compound	symmetry	system	functional	remark	principal component of A(¹⁷⁷Hf) with the smallest absolute value [MHz]	¹⁷⁷Hf principal hyperfine coupling constant (middle by magnitude) [MHz]	principal component of A(¹⁷⁷Hf) with the largest absolute value [MHz]
monoclinic HfO2	P21/c	Si on Hf's site, charge -1, spin 1/2, about C1 symmetry, nucleus: Hf with 7 O at 2.03 to 2.24 Å, 3.46 Å from the atom with the most spin	HSE06	the isotropic part lacks core polarization	14.2	14.5	17.2